Relaxed structures from a DFT study of As on N's site in Al7BN8 (Cm)

They can include metastable forms and reference structures, such as a clean host or a free molecule. Learned potentials proposed many of the starting structures, and made any amorphous part.

A periodic cell (Al42AsB6N47, charge -2), relaxed in HSE06 with forces of up to 0.16 eV/Å left:
96
Lattice="9.7657 0 0.0055 4.8829 -9.1373 0.0027 -0.0177 0 -10.5579" pbc="T T T"
Al 4.866 -9.131 -10.536
N 7.969 -9.128 -10.511
N 7.995 -3.072 -10.536
Al 4.962 -0.016 -10.548
Al 12.227 -7.572 -9.769
N 5.488 -7.568 -9.696
N 10.366 -7.6 -9.694
Al 2.488 -4.592 -9.723
N 10.368 -4.61 -9.657
N 5.472 -1.556 -9.66
Al 7.329 -1.583 -9.668
N 10.357 -1.551 -9.682
Al 7.377 -7.625 -9.626
Al 7.367 -4.555 -9.645
N 5.488 -4.529 -9.644
Al 2.482 -1.485 -9.604
Al 4.769 -7.321 -8.005
Al 9.661 -1.796 -7.985
Al 9.937 -7.626 -7.889
N 12.69 -7.426 -7.916
N 3.033 -4.658 -7.894
Al 9.83 -4.624 -7.879
Al 4.942 -4.516 -7.867
Al 5.047 -1.514 -7.858
N 8.049 -7.728 -7.805
N 7.917 -4.461 -7.808
N 7.814 -1.724 -7.812
N 3.163 -1.41 -7.784
B 12.192 -6.074 -7.075
As 5.651 -9.126 -7.028
N 10.501 -9.132 -6.998
Al 12.356 -9.102 -6.967
Al 7.381 -6.112 -6.984
N 10.573 -6.096 -7.037
N 5.538 -6.004 -7
Al 2.508 -3.06 -6.987
B 7.306 -3.055 -6.988
N 10.425 -3.133 -7.012
N 5.705 -3.043 -6.99
B 2.778 -0.006 -6.992
N 12.723 -6.089 -5.626
N 7.875 -3.039 -5.408
N 3.126 -0.009 -5.388
Al 9.888 -9.124 -5.25
Al 4.826 -6.104 -5.251
N 8.016 -6.101 -5.261
Al 9.909 -6.089 -5.263
Al 9.787 -3.045 -5.275
N 12.785 -9.088 -5.158
N 3.107 -3.085 -5.245
Al 4.981 -3.057 -5.247
Al 14.609 -9.132 -4.948
Al 7.405 -7.604 -4.358
N 5.51 -4.585 -4.377
Al 7.38 -4.606 -4.371
N 10.393 -4.548 -4.372
Al 2.509 -1.561 -4.361
N 5.522 -7.573 -4.283
N 10.398 -7.606 -4.34
Al 2.55 -4.671 -4.297
N 10.376 -1.577 -4.273
N 5.491 -1.527 -4.342
Al 7.352 -1.503 -4.326
Al 12.3 -7.467 -4.248
Al 9.879 -7.612 -2.568
Al 4.867 -4.598 -2.622
Al 9.883 -4.582 -2.598
Al 4.931 -1.558 -2.571
Al 4.868 -7.551 -2.543
N 7.951 -7.471 -2.506
N 7.952 -4.718 -2.527
N 3.025 -1.569 -2.512
N 7.916 -1.476 -2.494
Al 9.827 -1.52 -2.509
N 12.752 -7.963 -2.39
N 2.99 -4.21 -2.427
Al 12.341 -6.074 -1.917
N 5.522 -9.105 -1.703
Al 7.36 -9.089 -1.695
N 5.763 -6.06 -1.745
B 7.361 -6.086 -1.741
N 10.465 -6.089 -1.736
N 5.529 -3.08 -1.731
Al 7.365 -3.106 -1.71
B 2.455 -2.974 -1.707
N 10.578 -3.037 -1.725
B 7.336 -0.073 -1.691
N 5.68 -0.05 -1.721
N 7.891 -6.089 -0.121
N 12.915 -6.073 -0.079
N 2.978 -2.992 -0.095
N 7.869 -0.054 -0.08
Al 9.785 -6.096 -0.04
Al 5.021 -6.043 -0.047
Al 9.89 -3.082 -0.017
Al 4.865 -3.048 -0.023

A periodic cell (Al42AsB6N47, charge +4, atomic moments summing to 1.2 μB), relaxed in HSE06:
96
Lattice="9.7657 0 0.0055 4.8829 -9.1373 0.0027 -0.0177 0 -10.5579" pbc="T T T"
Al 9.696 -6.086 -10.549
N 12.922 -6.123 -10.472
N 8.016 -3.079 -10.536
N 3.078 -0.01 -10.515
Al 4.941 -0.014 -10.54
Al 12.156 -7.719 -9.928
Al 7.313 -7.661 -9.689
N 10.301 -7.587 -9.653
Al 7.324 -1.59 -9.717
N 10.373 -1.504 -9.65
N 5.416 -7.601 -9.65
Al 2.452 -4.616 -9.635
Al 7.351 -4.55 -9.645
N 10.35 -4.608 -9.6
N 5.451 -4.545 -9.607
N 5.464 -1.552 -9.646
Al 2.498 -1.506 -9.636
Al 4.313 -6.912 -8.275
N 12.567 -7.842 -8.084
Al 9.67 -1.799 -8.013
Al 10.679 -7.539 -7.861
Al 5.049 -1.507 -7.864
Al 9.779 -4.578 -7.846
N 7.877 -4.518 -7.789
Al 4.996 -4.443 -7.825
N 7.847 -1.782 -7.819
N 7.48 -8.01 -7.668
N 3.045 -4.704 -7.724
N 3.128 -1.414 -7.737
As 5.743 -8.654 -7.338
N 10.409 -9.112 -6.962
N 5.422 -6.073 -7.04
Al 7.285 -6.111 -6.958
B 7.321 -3.089 -6.954
N 10.429 -3.052 -6.989
N 5.721 -3.011 -6.959
Al 7.408 -0.17 -6.985
N 10.653 -5.952 -6.902
Al 2.5 -2.998 -6.922
B 3.046 -0.146 -6.897
B 12.109 -5.634 -6.69
N 12.726 -6.014 -5.369
N 7.866 -3.062 -5.412
N 3.068 -0.053 -5.386
N 12.86 -9.135 -5.253
Al 4.86 -6.063 -5.266
N 7.98 -6.119 -5.281
Al 9.756 -3.047 -5.257
Al 9.856 -9.133 -5.207
Al 9.841 -6.078 -5.195
N 3.124 -3.052 -5.219
Al 5 -3.039 -5.216
Al 4.892 -9.134 -4.992
N 5.506 -7.562 -4.357
N 5.499 -4.592 -4.364
Al 7.374 -4.613 -4.357
Al 7.399 -7.593 -4.344
N 10.369 -7.611 -4.33
Al 12.225 -7.616 -4.345
Al 2.465 -4.483 -4.263
N 10.358 -4.533 -4.326
Al 2.522 -1.576 -4.31
N 10.402 -1.553 -4.342
N 5.501 -1.51 -4.326
Al 7.36 -1.533 -4.348
Al 4.951 -7.613 -2.559
Al 4.964 -4.542 -2.59
N 12.808 -7.729 -2.532
Al 9.848 -7.607 -2.541
N 7.925 -7.494 -2.511
N 7.921 -4.735 -2.517
Al 9.832 -4.596 -2.55
N 3.049 -4.428 -2.466
N 3.041 -1.67 -2.479
Al 4.959 -1.546 -2.548
Al 9.845 -1.538 -2.543
N 7.927 -1.425 -2.546
N 5.727 -6.083 -1.784
B 7.343 -6.099 -1.76
B 7.335 -0.077 -1.76
N 5.542 -9.135 -1.726
N 10.438 -6.095 -1.677
Al 12.276 -6.08 -1.69
N 5.552 -3.058 -1.698
Al 7.388 -3.078 -1.708
N 10.606 -3.06 -1.729
B 2.457 -3.048 -1.697
Al 2.496 -0.01 -1.702
N 5.705 -0.013 -1.729
N 7.862 -0.094 -0.244
N 7.821 -6.106 -0.101
Al 5.067 -6.034 -0.078
N 2.967 -3.064 -0.077
Al 4.859 -3.052 -0.005
Al 9.908 -3.084 -0.005
Al 9.741 -0.011 -0.025

A periodic cell (Al42AsB6N47, charge +6), relaxed in DD-RSH-CAM with forces of up to 0.18 eV/Å left:
96
Lattice="9.7657 0 0.0055 4.8829 -9.1373 0.0027 -0.0177 0 -10.5579" pbc="T T T"
Al 4.967 -6.042 -10.553
Al 9.779 -9.123 -10.483
N 12.874 -6.081 -10.546
N 5.465 -7.637 -9.688
Al 7.352 -7.629 -9.695
Al 2.498 -4.576 -9.662
N 10.385 -4.569 -9.653
Al 2.492 -1.492 -9.691
N 5.467 -1.527 -9.666
Al 7.31 -1.495 -9.71
N 10.359 -1.445 -9.709
N 10.311 -7.562 -9.646
Al 12.171 -7.511 -9.634
N 5.491 -4.525 -9.64
Al 7.363 -4.437 -9.615
Al 9.662 -1.783 -8.074
Al 4.784 -7.354 -8.033
Al 9.907 -7.598 -7.86
Al 4.951 -4.559 -7.874
Al 9.858 -4.578 -7.892
Al 5.069 -1.549 -7.883
N 3.102 -1.367 -7.861
N 7.952 -7.809 -7.834
N 12.748 -7.467 -7.793
N 3.039 -4.707 -7.81
N 7.932 -4.436 -7.813
N 7.879 -1.595 -7.84
N 10.452 -3.016 -7.057
B 3.014 -0.043 -7.133
Al 12.298 -9.12 -6.994
N 5.551 -6.115 -7.013
Al 7.392 -6.098 -7.026
N 10.6 -6.061 -7.016
B 12.196 -6.021 -6.993
B 7.317 -3.163 -6.988
N 5.732 -3.081 -7.016
Al 2.531 -3.04 -7.025
N 5.598 -0.001 -7.01
N 3.081 -0.072 -5.618
As 5.064 -9.136 -5.493
N 7.878 -3.113 -5.494
N 12.732 -6.082 -5.407
Al 9.763 -3.066 -5.362
Al 4.857 -6.093 -5.303
N 8.018 -6.091 -5.306
Al 9.879 -6.041 -5.292
N 3.168 -3.084 -5.314
Al 5.028 -3.1 -5.277
Al 4.976 -0.035 -5.307
N 12.981 -9.123 -5.077
Al 7.557 -7.699 -4.635
Al 7.373 -1.665 -4.463
Al 2.634 -1.572 -4.488
N 10.487 -1.463 -4.532
N 5.52 -7.696 -4.435
N 10.289 -7.626 -4.408
Al 12.106 -7.528 -4.398
N 5.519 -4.646 -4.364
Al 7.384 -4.643 -4.366
Al 2.501 -4.519 -4.373
N 10.37 -4.497 -4.363
N 5.525 -1.526 -4.369
Al 13.662 -9.058 -2.974
N 7.851 -7.911 -2.821
N 8.265 -1.689 -2.827
Al 10.173 -1.803 -2.694
Al 9.715 -7.618 -2.63
Al 6.036 -7.487 -2.608
Al 9.847 -4.63 -2.584
Al 4.971 -4.51 -2.606
N 3.022 -1.795 -2.595
Al 4.969 -1.548 -2.594
N 12.54 -7.77 -2.494
N 7.942 -4.683 -2.461
N 3.08 -4.484 -2.533
N 0.589 -0.022 -1.897
Al 2.562 -0.233 -1.762
N 10.472 -9.099 -1.685
N 10.38 -6.147 -1.747
Al 12.234 -6.05 -1.696
N 5.834 -5.943 -1.677
B 2.529 -3.169 -1.724
N 10.702 -3.188 -1.716
N 5.613 -3.008 -1.744
Al 7.457 -2.969 -1.736
B 11.874 -8.724 -1.456
B 7.294 -5.595 -1.453
N 12.654 -9.038 -0.186
N 3.022 -3.047 -0.155
Al 14.592 -9.1 -0.082
N 7.871 -5.986 -0.114
N 7.943 -9.124 -0.038
Al 9.77 -6.05 -0.015
Al 9.919 -3.057 -0.02
Al 4.909 -3.034 -0.027
N 8.045 -2.969 0.005

A periodic cell (Al42AsB6N47, charge +5, atomic moments summing to 0.5 μB), relaxed in DD-RSH-CAM with forces of up to 0.34 eV/Å left:
96
Lattice="9.7657 0 0.0055 4.8829 -9.1373 0.0027 -0.0177 0 -10.5579" pbc="T T T"
Al 9.794 -9.125 -10.488
Al 4.965 -6.044 -10.535
N 5.477 -7.623 -9.72
Al 7.351 -7.629 -9.701
N 10.317 -7.562 -9.655
Al 2.494 -4.579 -9.665
N 10.385 -4.572 -9.653
Al 2.484 -1.493 -9.694
N 5.47 -1.53 -9.671
Al 7.316 -1.518 -9.706
N 10.36 -1.461 -9.733
Al 12.181 -7.506 -9.637
N 5.487 -4.525 -9.634
Al 7.359 -4.441 -9.612
Al 4.809 -7.577 -7.998
Al 9.684 -1.566 -8.024
Al 9.918 -7.591 -7.865
Al 4.937 -4.618 -7.868
Al 9.841 -4.522 -7.894
Al 5.073 -1.561 -7.885
N 3.103 -1.363 -7.863
N 7.958 -7.814 -7.837
N 12.721 -7.437 -7.801
N 3.023 -4.698 -7.813
N 7.918 -4.454 -7.814
N 7.835 -1.682 -7.833
N 10.433 -2.945 -7.074
B 3.01 -0.041 -7.136
Al 12.323 -9.134 -7.026
N 5.527 -6.202 -7.023
Al 7.372 -6.114 -7.028
N 10.581 -6.035 -7.029
B 12.187 -6.028 -7.024
N 5.712 -3.108 -7.025
B 7.318 -3.129 -7.027
Al 2.514 -3.028 -7.029
N 5.606 -0.004 -7.017
N 3.073 -0.069 -5.61
N 7.874 -3.104 -5.492
As 5.113 -9.127 -5.44
N 12.723 -6.08 -5.413
Al 9.761 -3.057 -5.373
Al 4.847 -6.1 -5.305
N 8.003 -6.101 -5.301
Al 9.87 -6.041 -5.305
N 3.163 -3.081 -5.316
Al 5.026 -3.098 -5.289
Al 4.976 -0.037 -5.317
N 12.99 -9.119 -5.099
Al 7.545 -7.701 -4.609
Al 2.631 -1.58 -4.47
Al 7.383 -1.647 -4.464
N 10.49 -1.492 -4.479
N 10.287 -7.627 -4.415
Al 12.106 -7.532 -4.418
N 5.515 -4.641 -4.372
Al 7.381 -4.633 -4.382
Al 2.496 -4.523 -4.387
N 10.364 -4.501 -4.374
N 5.528 -1.523 -4.373
N 5.468 -7.66 -4.327
Al 13.726 -9.004 -3.025
N 7.865 -7.917 -2.802
N 8.253 -1.642 -2.811
Al 10.14 -1.8 -2.66
Al 9.729 -7.626 -2.631
Al 6.061 -7.474 -2.553
Al 9.847 -4.629 -2.592
Al 4.969 -4.509 -2.613
N 3.037 -1.801 -2.585
Al 4.973 -1.549 -2.597
N 12.546 -7.777 -2.501
N 7.942 -4.671 -2.469
N 3.077 -4.488 -2.542
N 0.604 -0.022 -1.88
N 10.38 -6.147 -1.754
Al 2.564 -0.245 -1.75
N 10.49 -9.105 -1.692
Al 12.234 -6.058 -1.706
N 5.842 -5.915 -1.663
B 2.531 -3.172 -1.724
N 10.7 -3.194 -1.713
N 5.612 -3.01 -1.749
Al 7.455 -2.955 -1.747
B 11.9 -8.739 -1.467
B 7.297 -5.57 -1.445
N 12.664 -9.046 -0.181
N 3.026 -3.051 -0.158
Al 14.607 -9.103 -0.075
N 7.882 -5.981 -0.119
N 7.96 -9.126 -0.034
N 12.89 -6.076 -0.002
Al 9.775 -6.049 -0.016
Al 9.913 -3.056 -0.004
Al 4.911 -3.037 -0.026
N 8.039 -2.982 -0.01

A periodic cell (Al42AsB6N47, charge +4), relaxed in DD-RSH-CAM with forces of up to 0.25 eV/Å left:
96
Lattice="9.7657 0 0.0055 4.8829 -9.1373 0.0027 -0.0177 0 -10.5579" pbc="T T T"
Al 5.048 -6.064 -10.551
N 12.943 -6.155 -10.479
Al 9.705 -6.115 -10.548
N 8.01 -3.107 -10.548
N 3.09 -0.038 -10.522
Al 4.961 -0.036 -10.54
Al 12.188 -7.735 -9.895
N 10.316 -7.609 -9.652
Al 12.221 -4.641 -9.65
Al 7.34 -1.623 -9.702
N 10.375 -1.594 -9.734
Al 2.487 -1.541 -9.665
Al 7.397 -7.699 -9.648
N 5.468 -4.551 -9.596
Al 7.367 -4.566 -9.639
N 10.358 -4.639 -9.617
N 5.479 -1.566 -9.639
N 5.398 -7.742 -9.406
N 12.554 -7.83 -8.059
Al 4.195 -6.737 -8.028
Al 9.752 -1.748 -8.037
Al 10.673 -7.534 -7.854
Al 9.783 -4.56 -7.86
Al 5.041 -1.477 -7.866
N 7.889 -4.51 -7.792
Al 5.063 -4.371 -7.815
N 7.898 -1.772 -7.819
N 3.132 -1.413 -7.759
N 7.479 -7.993 -7.685
N 3.066 -4.756 -7.744
As 5.668 -8.607 -7.647
N 10.414 -9.102 -6.963
N 5.451 -5.916 -6.979
B 7.347 -3.05 -6.952
N 10.451 -3.05 -7.009
Al 7.411 -0.174 -6.985
Al 7.279 -6.097 -6.945
N 10.646 -5.941 -6.899
Al 2.514 -2.994 -6.936
N 5.747 -2.942 -6.946
B 3.011 -0.129 -6.933
B 12.084 -5.623 -6.666
N 12.724 -6.009 -5.369
N 7.875 -3.049 -5.408
N 3.03 -0.042 -5.428
N 12.843 -9.122 -5.251
N 7.978 -6.109 -5.269
Al 9.761 -3.026 -5.281
Al 9.837 -9.126 -5.223
Al 9.83 -6.068 -5.195
Al 4.874 -6.022 -5.242
N 3.129 -3.05 -5.23
Al 5.009 -3.025 -5.205
Al 4.875 -9.07 -5.067
Al 7.383 -7.584 -4.353
N 5.494 -7.542 -4.352
Al 7.374 -4.605 -4.352
N 10.391 -1.498 -4.396
N 10.354 -7.606 -4.333
Al 12.209 -7.615 -4.341
N 5.502 -4.566 -4.32
Al 2.463 -4.473 -4.264
N 10.356 -4.518 -4.338
Al 2.51 -1.563 -4.343
N 5.494 -1.491 -4.324
Al 7.358 -1.517 -4.348
Al 4.942 -7.622 -2.557
Al 4.962 -4.554 -2.554
Al 9.823 -4.609 -2.566
Al 4.948 -1.552 -2.553
Al 9.847 -1.528 -2.575
N 12.802 -7.741 -2.531
Al 9.841 -7.616 -2.545
N 7.916 -7.508 -2.511
N 7.91 -4.753 -2.506
N 3.045 -4.445 -2.47
N 3.027 -1.675 -2.503
N 7.927 -1.431 -2.543
B 7.335 -6.124 -1.75
N 10.602 -3.071 -1.768
B 7.334 -0.087 -1.756
N 5.539 -9.134 -1.715
N 5.717 -6.116 -1.714
N 10.429 -6.103 -1.681
Al 12.268 -6.099 -1.69
B 2.451 -3.069 -1.721
N 5.546 -3.058 -1.694
Al 7.377 -3.087 -1.709
Al 2.491 -0.022 -1.703
N 5.704 -0.022 -1.73
N 7.862 -0.11 -0.23
N 7.814 -6.145 -0.078
N 2.981 -3.094 -0.094
Al 4.869 -3.061 -0.003
Al 9.9 -3.132 -0.042
Al 9.732 -0.093 -0.028

A periodic cell (Al42AsB6N47, charge +3, atomic moments summing to 0.6 μB), relaxed in DD-RSH-CAM with forces of up to 0.13 eV/Å left:
96
Lattice="9.7657 0 0.0055 4.8829 -9.1373 0.0027 -0.0177 0 -10.5579" pbc="T T T"
N 12.91 -6.066 -10.535
N 8.01 -3.058 -10.54
N 3.099 -0.004 -10.511
Al 4.97 -0.009 -10.534
Al 7.341 -1.465 -9.916
N 10.371 -7.602 -9.65
Al 12.225 -7.561 -9.72
Al 2.469 -4.588 -9.653
N 5.469 -1.563 -9.662
N 10.294 -1.569 -9.734
Al 2.392 -1.479 -9.701
N 5.508 -7.638 -9.649
Al 7.405 -7.639 -9.631
N 10.344 -4.616 -9.623
N 5.476 -4.535 -9.606
Al 7.346 -4.528 -9.635
Al 9.415 -1.944 -8.135
N 7.725 -1.327 -8.084
Al 4.804 -7.306 -8.013
Al 9.961 -7.63 -7.863
Al 4.912 -4.541 -7.85
Al 5.843 -1.591 -7.871
N 12.755 -7.351 -7.822
Al 9.847 -4.674 -7.846
N 3.013 -4.61 -7.799
N 8.061 -7.702 -7.744
N 7.909 -4.482 -7.723
N 2.553 -1.093 -7.651
As 0.894 -0.293 -7.202
Al 12.338 -8.974 -6.993
N 5.55 -6.058 -6.986
N 10.618 -6.112 -6.975
B 12.207 -6.034 -6.962
N 10.316 -3.121 -7.033
Al 2.387 -3.02 -6.962
N 5.586 -0.018 -6.969
B 7.875 -8.965 -6.886
Al 7.388 -6.147 -6.924
N 5.789 -3.175 -6.913
B 7.252 -3.512 -6.723
N 8.003 -9.077 -5.361
N 12.761 -6.069 -5.409
N 7.86 -3.132 -5.384
Al 4.883 -6.085 -5.261
Al 9.758 -3.081 -5.279
N 3.111 -3.014 -5.288
N 12.88 -9.133 -5.248
N 8.019 -6.096 -5.22
Al 9.898 -6.096 -5.23
Al 4.975 -3.055 -5.21
Al 5.003 0 -5.224
Al 4.901 -9.121 -4.943
Al 2.499 -4.519 -4.364
N 10.393 -4.548 -4.363
N 10.403 -1.574 -4.354
Al 2.535 -1.535 -4.355
Al 7.361 -1.526 -4.361
N 5.533 -7.563 -4.317
Al 7.423 -7.566 -4.306
N 10.405 -7.621 -4.328
Al 12.255 -7.6 -4.347
Al 7.36 -4.66 -4.279
N 5.486 -4.598 -4.333
N 5.509 -1.526 -4.339
Al 9.857 -7.599 -2.552
Al 9.857 -4.604 -2.591
Al 4.955 -4.546 -2.56
Al 4.973 -1.534 -2.556
N 12.825 -7.717 -2.541
Al 4.976 -7.593 -2.533
N 7.94 -7.476 -2.477
N 7.94 -4.723 -2.487
N 3.048 -4.415 -2.523
N 3.051 -1.644 -2.519
Al 9.854 -1.54 -2.547
N 7.943 -1.415 -2.547
B 12.232 -9.078 -1.755
N 10.616 -3.073 -1.776
Al 7.395 -9.132 -1.697
N 10.601 -9.132 -1.732
N 5.735 -6.073 -1.725
B 7.358 -6.093 -1.696
N 10.447 -6.09 -1.703
Al 12.279 -6.066 -1.705
Al 7.387 -3.072 -1.718
B 2.462 -3.048 -1.749
N 5.552 -3.045 -1.698
N 0.677 -0.001 -1.739
N 12.764 -9.065 -0.24
N 7.868 -6.088 -0.084
Al 9.905 -3.121 -0.066
N 2.963 -3.035 -0.109
Al 5.036 -6.055 -0.005
Al 9.761 -6.102 -0.007
Al 4.854 -3.05 0.003
Al 9.76 -0.003 -0.033

A periodic cell (Al42AsB6N47, charge +2), relaxed in DD-RSH-CAM with forces of up to 0.13 eV/Å left:
96
Lattice="9.7657 0 0.0055 4.8829 -9.1373 0.0027 -0.0177 0 -10.5579" pbc="T T T"
Al 4.828 -3.037 -10.55
N 7.977 -9.134 -10.505
N 12.892 -6.047 -10.539
N 7.997 -3.061 -10.544
Al 4.966 -0.004 -10.527
Al 7.356 -1.465 -9.901
N 5.498 -7.585 -9.724
Al 12.23 -7.547 -9.709
N 5.477 -1.555 -9.66
N 10.277 -1.559 -9.73
Al 2.375 -1.456 -9.666
Al 7.382 -7.629 -9.638
N 10.372 -7.597 -9.65
Al 2.46 -4.574 -9.645
N 10.336 -4.616 -9.616
N 5.468 -4.522 -9.613
Al 7.337 -4.526 -9.632
Al 9.453 -1.879 -8.088
N 7.727 -1.338 -8.072
Al 4.851 -7.374 -8.039
Al 9.955 -7.635 -7.862
Al 4.901 -4.553 -7.855
Al 5.847 -1.588 -7.866
N 8.062 -7.703 -7.751
N 12.767 -7.339 -7.828
Al 9.837 -4.668 -7.839
N 3.005 -4.592 -7.798
N 7.898 -4.492 -7.722
N 2.537 -1.1 -7.658
As 0.842 -0.197 -7.133
Al 12.358 -8.968 -6.988
N 5.539 -6.062 -7.004
N 10.614 -6.115 -6.976
B 12.207 -6.043 -6.97
N 10.306 -3.127 -7.024
Al 2.374 -2.99 -6.961
N 5.601 -0.014 -6.966
B 7.83 -8.98 -6.894
Al 7.374 -6.158 -6.93
N 5.782 -3.177 -6.916
B 7.246 -3.515 -6.727
N 8.007 -9.09 -5.355
N 12.756 -6.077 -5.409
N 7.854 -3.141 -5.382
Al 4.88 -6.112 -5.277
Al 9.757 -3.083 -5.268
N 3.102 -3.017 -5.282
N 8.009 -6.107 -5.221
Al 9.893 -6.107 -5.232
Al 4.966 -3.061 -5.214
Al 4.998 -0.007 -5.228
N 7.995 -0.004 -5.236
Al 0.051 -0.047 -4.978
N 10.385 -4.563 -4.359
Al 2.492 -4.526 -4.369
Al 7.36 -1.527 -4.355
N 5.518 -7.587 -4.314
Al 7.406 -7.582 -4.312
N 10.405 -7.628 -4.325
Al 12.262 -7.614 -4.344
Al 7.351 -4.668 -4.285
N 5.476 -4.61 -4.345
N 10.388 -1.621 -4.282
Al 2.512 -1.544 -4.345
N 5.506 -1.535 -4.337
Al 9.848 -7.6 -2.555
Al 9.852 -4.601 -2.587
Al 4.945 -4.545 -2.572
Al 4.964 -1.533 -2.556
N 12.816 -7.716 -2.531
Al 4.971 -7.601 -2.539
N 7.931 -7.477 -2.48
N 7.932 -4.719 -2.492
N 3.038 -4.415 -2.522
N 3.046 -1.644 -2.51
Al 9.842 -1.55 -2.52
N 7.927 -1.414 -2.532
Al 7.386 -9.133 -1.691
N 10.59 -9.131 -1.728
B 12.225 -9.078 -1.745
N 5.727 -6.063 -1.744
B 7.347 -6.088 -1.702
N 10.435 -6.091 -1.703
Al 12.267 -6.064 -1.705
Al 7.373 -3.071 -1.715
N 10.608 -3.083 -1.748
B 2.45 -3.043 -1.733
N 5.538 -3.047 -1.699
N 0.669 -0.004 -1.733
N 12.758 -9.059 -0.231
N 7.867 -6.079 -0.091
N 2.955 -3.018 -0.096
Al 4.877 -9.121 -0.028
Al 9.756 -6.099 -0.003
Al 5.021 -6.034 -0.026
Al 9.891 -3.115 -0.043

A periodic cell (Al42AsB6N47, charge +1, atomic moments summing to 0.7 μB), relaxed in DD-RSH-CAM:
96
Lattice="9.7657 0 0.0055 4.8829 -9.1373 0.0027 -0.0177 0 -10.5579" pbc="T T T"
Al 5.018 -6.061 -10.55
N 12.907 -6.093 -10.533
N 8.02 -3.062 -10.545
N 3.106 -0.005 -10.525
Al 4.983 -0.006 -10.547
Al 9.75 -0.016 -10.531
N 10.362 -7.596 -9.664
Al 12.213 -7.584 -9.696
N 5.483 -1.552 -9.67
Al 7.332 -1.571 -9.703
N 10.375 -1.561 -9.69
N 5.488 -7.624 -9.612
Al 7.396 -7.646 -9.625
Al 2.487 -4.607 -9.649
N 10.371 -4.617 -9.636
N 5.488 -4.531 -9.625
Al 7.371 -4.54 -9.644
Al 2.506 -1.511 -9.642
Al 4.723 -7.26 -7.967
Al 9.641 -1.846 -8.024
Al 9.934 -7.622 -7.862
Al 9.834 -4.627 -7.858
Al 5.054 -1.52 -7.87
N 8.043 -7.733 -7.798
N 12.684 -7.434 -7.82
N 3.036 -4.69 -7.804
Al 4.953 -4.501 -7.85
N 7.919 -4.458 -7.802
N 7.813 -1.718 -7.833
N 3.173 -1.416 -7.808
As 0.817 -0.02 -7.078
Al 7.389 -6.105 -6.984
N 10.59 -6.091 -6.984
B 12.174 -6.062 -6.979
N 5.542 -6.001 -6.984
B 7.301 -3.068 -6.993
N 10.427 -3.122 -7.005
Al 2.508 -3.034 -6.993
N 5.712 -3.041 -6.984
B 2.817 -0.01 -7.017
N 5.594 -0.002 -6.99
Al 7.43 -0.011 -6.983
N 7.975 -9.135 -5.392
N 12.742 -6.085 -5.399
N 7.863 -3.043 -5.405
Al 9.847 -9.134 -5.254
Al 4.875 -6.073 -5.264
N 7.997 -6.094 -5.255
N 3.115 -3.038 -5.261
Al 9.757 -3.038 -5.288
N 12.794 -9.129 -5.195
Al 9.87 -6.081 -5.244
Al 4.991 -3.044 -5.244
Al 14.579 -9.084 -4.918
Al 7.397 -7.588 -4.359
N 5.491 -4.583 -4.351
Al 7.368 -4.602 -4.367
Al 2.483 -4.525 -4.37
N 10.37 -4.533 -4.362
Al 2.519 -1.538 -4.371
N 10.363 -7.61 -4.333
Al 12.213 -7.602 -4.332
N 5.5 -7.542 -4.281
N 5.487 -1.515 -4.335
Al 7.341 -1.525 -4.338
N 10.382 -1.535 -4.335
Al 9.834 -7.602 -2.56
Al 9.838 -4.594 -2.592
Al 4.959 -4.547 -2.58
Al 4.952 -1.537 -2.565
N 12.809 -7.74 -2.504
Al 4.961 -7.593 -2.508
N 7.92 -7.488 -2.506
N 7.924 -4.708 -2.521
N 3.043 -4.436 -2.525
N 3.035 -1.651 -2.516
Al 9.849 -1.53 -2.532
N 7.932 -1.399 -2.511
N 10.608 -3.07 -1.758
N 5.542 -9.133 -1.696
N 5.725 -6.068 -1.72
B 7.348 -6.091 -1.717
N 10.433 -6.089 -1.713
Al 12.269 -6.079 -1.698
B 2.465 -3.054 -1.733
Al 7.386 -3.061 -1.706
N 5.551 -3.046 -1.715
Al 2.498 -0.001 -1.694
N 5.715 0 -1.737
B 7.341 0 -1.72
N 7.864 -6.096 -0.119
N 2.986 -3.059 -0.132
N 7.874 -0.005 -0.122
Al 9.757 -6.098 -0.009
Al 4.877 -3.051 -0.011
Al 9.916 -3.099 -0.029
